## w-AlN, H<sub>i</sub>-Zn<sub>Al</sub> complex, q = 0
r2SCAN results
remark: such values missed their lab check, which had only other elements
initial-state Al 2p binding-energy shift from the perfect crystal (mean over 3 atoms 2.9 Å from the defect's centre): 0.12 eV
initial-state Al 2p binding-energy shift from the perfect crystal (mean over 4 atoms 3.1 Å from the defect's centre): -0.17 eV
initial-state Al 2p binding-energy shift from the perfect crystal (mean over 3 atoms 3.4 Å from the defect's centre): -0.02 eV

## corundum (Al<sub>2</sub>O<sub>3</sub>), V<sub>Al</sub>-F<sub>O</sub> complex, q = -2
r2SCAN results
remark: such values missed their lab check, which had only other elements
initial-state Al 2p binding-energy shift from the perfect crystal (one atom 0.9 Å from the defect's centre): -0.71 eV
initial-state Al 2p binding-energy shift from the perfect crystal (one atom 2.8 Å from the defect's centre): -0.05 eV
initial-state Al 2p binding-energy shift from the perfect crystal (one atom 3.7 Å from the defect's centre): -0.80 eV
initial-state Al 2p binding-energy shift from the perfect crystal (one atom 4.2 Å from the defect's centre): -0.21 eV
initial-state Al 2p binding-energy shift from the perfect crystal (one atom 5.2 Å from the defect's centre): -1.38 eV
initial-state Al 2p binding-energy shift from the perfect crystal (one atom 5.7 Å from the defect's centre): -0.96 eV